Formula & Symmetry & Case & Theory & Remark & Result \\
\hline
Sc$_{2}$GeSiO$_{7}$ & Cm, no. 8 & - & r²SCAN & - & calculated bandgap 5.04 eV \\
Cs3NbO8 & I-42m & - & r²SCAN & - & atomic volume 19.1 Å³ per atom \\
Al$_{4}$AsSb$_{3}$ & R3m, no. 160 & +3% (0001) biaxial strain, out-of-plane dimension fixed & GGA-PBE & doubtful: the gap is so narrow that the bands may be inverted & electron band mass 0.06 m_0 \\
tistarite (titanium(III) oxide) & - & +1% (10$\bar{1}$0) biaxial strain, out-of-plane dimension fixed & GGA-PBEsol & doubtful & density of states N(E) averaged over approximately E$_{F}$ ± 0.2 eV 0.424 states/eV per atom \\